formula, space group, system, method, remark, result
zinc-blende gallium(III) arsenide, "F4̄3m, cubic", "O–Sn complex (O_As–Sn_Ga), charge +1, spin 1/2, about C3v symmetry, nucleus: Ga with 4 As at 2.44 to 2.47 Å, 4.15 Å from the atom with the most spin, mean of 3 alike", HSE, this charge is never the stable one, net spin on the atom (in its Voronoi cell) 0.021 electrons; net s spin on the atom (in its PAW sphere) 0.002 electrons; net p spin on the atom (in its PAW sphere) 0.013 electrons; net d spin on the atom (in its PAW sphere) 0.004 electrons
α-quartz SiO2, P3221, "S on O's site next to S on O's site, charge +1, spin 1/2, about C2 symmetry, nucleus: Si with 3 O at 1.59 to 1.60 Å and 1 S at 2.15 Å, 2.15 Å from the atom with the most spin, mean of 2 alike", r2SCAN on HSE06 geometries, -, net spin on the atom (in its Voronoi cell) 0.010 electrons
4H-carborundum, "P6₃mc, hexagonal", "Be–F complex (Be_Si–Fᵢ), 4H polytype, charge 0, spin 1/2, on the hexagonal site of Si, about Cs symmetry, nucleus: Si with 4 C at 1.88 to 1.89 Å, 4.54 Å from the atom with the most spin", DD-PBE0 on HSE06 geometries, -, net spin on the atom (in its Voronoi cell) 0.009 electrons
diamond cubic elemental silicon, "Fd3̄m, cubic", "Au–Ge complex (Au_Si–Ge_Si), charge 0, spin 3/2, about C3v symmetry, nucleus: Si with 4 Si at 2.35 to 2.36 Å, 5.91 Å from the atom with the most spin, mean of 3 alike", PBEsol on HSE06 geometries, the ground state is unsure, net spin on the atom (in its Voronoi cell) 0.035 electrons
sapphire (aluminium oxide), -, "interstitial Pt (Ptᵢ), charge -1, spin 1/2, about C1 symmetry, nucleus: Pt with 3 O at 2.15 to 2.24 Å and 4 Al at 2.29 to 2.31 Å, part of the defect and with the most spin", DD-PBE0 on HSE06 geometries, this charge is never the stable one, net spin on the atom (in its Voronoi cell) 0.220 electrons
monoclinic ZrO2, P21/c, "Sr on Zr's site next to Ta on Zr's site, charge 0, spin 1/2, about C1 symmetry, nucleus: Sr with 7 O at 2.33 to 2.47 Å, part of the defect, 2.38 Å from the atom with the most spin", r2SCAN on HSE06 geometries, this charge is never the stable one, net spin on the atom (in its Voronoi cell) 0.017 electrons
HfO2, Pca21, "N on O's site next to Ta on Hf's site, charge +1, spin 1/2, on the O site with 3 Hf at a mean 2.10 Å, about C1 symmetry, nucleus: Hf with 6 O at 2.03 to 2.24 Å and 1 N at 2.25 Å, 2.25 Å from the atom with the most spin", PBEsol on HSE06 geometries, the electron may be partly the host's own, net spin on the atom (in its Voronoi cell) -0.005 electrons
HfSiO4, I41/amd, "F on O's site next to P on Si's site, charge -1, spin 1/2, about C1 symmetry, nucleus: O with 1 P at 1.78 Å and 2 Hf at 2.04 to 2.08 Å, 1.78 Å from the atom with the most spin", r2SCAN on HSE06 geometries, this charge is never the stable one, net spin on the atom (in its Voronoi cell) 0.129 electrons
cubic Y2O3, Ia-3, "Hf on Y's site next to interstitial O, charge 0, spin 1/2, on the Y site with 6 O at a mean 2.28 Å, about C1 symmetry, nucleus: Hf with 7 O at 2.11 to 2.23 Å, part of the defect, 2.11 Å from the atom with the most spin", HSE, this charge is never the stable one, net spin on the atom (in its Voronoi cell) -0.015 electrons; net s spin on the atom (in its PAW sphere) -0.001 electrons; net p spin on the atom (in its PAW sphere) -0.001 electrons; net d spin on the atom (in its PAW sphere) -0.014 electrons
zinc-blende SiGe, F-43m, "Co on Si's site, an ordered alloy, charge -1, spin 1, about Cs symmetry, nucleus: Si with 4 Ge at 2.39 to 2.41 Å, 3.96 Å from the atom with the most spin", HSE, -, net spin on the atom (in its Voronoi cell) 0.003 electrons; net s spin on the atom (in its PAW sphere) 0.002 electrons; net p spin on the atom (in its PAW sphere) 0.002 electrons; net d spin on the atom (in its PAW sphere) -0.001 electrons
wurtzite aluminium nitride, -, "Be–Ti complex (Be_Al–Ti_Al), charge -1, spin 1/2, about Cs symmetry, nucleus: Al with 4 N at 1.88 to 1.90 Å, 2.94 Å from the atom with the most spin, mean of 2 alike", r2SCAN on HSE06 geometries, -, net spin on the atom (in its Voronoi cell) 0.006 electrons
rutile SnO2, P42/mnm, "Cd on Sn's site, charge -1, spin 1/2, about C2h symmetry, nucleus: Cd with 6 O at 2.15 to 2.23 Å, part of the defect, 2.15 Å from the atom with the most spin", PBEsol on HSE06 geometries, -, net spin on the atom (in its Voronoi cell) 0.141 electrons
β-Si3N4, P63/m, "Tc on Si's site, charge +1, spin 1, about Cs symmetry, nucleus: Tc with 4 N at 1.83 to 1.92 Å, part of the defect and with the most spin", r2SCAN on HSE06 geometries, -, net spin on the atom (in its Voronoi cell) 1.341 electrons
ordered Hf₀.₅Zr₀.₅O₂, "Pc, monoclinic", "W–H complex (W_Hf–Hᵢ), polar orthorhombic phase, Hf and Zr in alternate (001) planes, charge 0, spin 1/2, about C1 symmetry, nucleus: Hf with 7 O at 2.04 to 2.28 Å, 3.82 Å from the atom with the most spin", r2SCAN on HSE06 geometries, -, net spin on the atom (in its Voronoi cell) 0.004 electrons
diamond (carbon), -, "Si–vacancy complex (Si_C–V_C), charge 0, spin 1, about D3d symmetry, nucleus: C with 3 C at 1.52 to 1.54 Å and 1 Si at 1.99 Å, with the most spin, mean of 6 alike", r2SCAN on HSE06 geometries, -, net spin on the atom (in its Voronoi cell) 0.191 electrons
h-boron nitride, "P6₃/mmc, hexagonal", "B–Be complex (B_N–Be_B), at the measured lattice, charge 0, spin 1/2, about Cs symmetry, nucleus: N with 3 B at 1.45 to 1.47 Å, 2.51 Å from the atom with the most spin, mean of 2 alike", r2SCAN on HSE06 geometries, -, net spin on the atom (in its Voronoi cell) 0.017 electrons
hexagonal La2O3, P-3m1, "Y on La's site next to Zr on La's site, charge 0, spin 1/2, about Cs symmetry, nucleus: La with 7 O at 2.39 to 2.79 Å, 3.5 Å from the atom with the most spin, mean of 2 alike", DD-PBE0 on HSE06 geometries, this charge is never the stable one, net spin on the atom (in its Voronoi cell) 0.070 electrons